| Compound | Case | Theory | Remark | Energy of mixing from PbI2 and PbBr2 as such sheets [meV/atom] |
|---|---|---|---|---|
| PbIBr | two-dimensional structure | DFT (PBE) | doubtful: the cell and its end members may not have kept one structure | 0.006 |
| ordered PbI1.75Br0.25 | two-dimensional structure | PET-OMat-S (machine-learned potential) | doubtful: the cell and its end members may not have kept one structure | 0.903 |